Simulation summary

compound	symmetry	case	functional	γ<sub>surf</sub> [J m⁻²]
Hf5NbC6	P3112	(10-12) surface	r2SCAN	3.2